Simulation summary

crystal & system & method & remark & E_rel with respect to O_ads [eV] \\
\hline
subsurface oxygen occupying an interstitial position in Si-terminated CoSi2(111) & O coverage 10.1 atoms/nm² (5 per cell), most weakly bound atom at its most stable site 2.58–5.16 Å below the surface, the rest staying adsorbed & RPBE on rescaled rev-vdW-DF2 geometries & the same calculation in rev-vdW-DF2 missed its lab check on pure metals; the thin clean slab is slightly more stable with its upper planes slid; the layer reconstructs the surface, and other reconstructions may be lower; metastable, as a structure with a displaced host atom lies lower; reference state: metastable, as a structure with a displaced host atom lies lower & 1.47 \\
O at a subsurface interstitial site of the Al/Sc-terminated Al3Sc(111) surface & O coverage 10.3 atoms/nm² (9 per cell), most weakly bound atom at its most stable site 2.15–4.3 Å below the surface, the rest staying adsorbed & rev-vdW-DF2 & this method missed its lab check on pure metals; the layer reconstructs the surface, and other reconstructions may be lower & 1.24 \\
O at a subsurface interstitial site of the Al/Rh-terminated RhAl(110) surface & O coverage 5.3 atoms/nm² (4 per cell), most weakly bound atom at its most stable site 2.15–4.3 Å below the surface, the rest staying adsorbed & rev-vdW-DF2 & this method missed its lab check on pure metals & 3.38 \\
subsurface interstitial O under the Al/Ir-terminated IrAl(110) surface & the most weakly bound atom of an adsorbed layer of 5.9 O atoms/nm² (3 per cell), with the others left on the surface, most stable site 2.15 to 4.3 Å deep & RPBE on rescaled rev-vdW-DF2 geometries & the same calculation in rev-vdW-DF2 missed its lab check on pure metals; a whole plane shifted sideways, so it may depend on the slab's size & 3.77 \\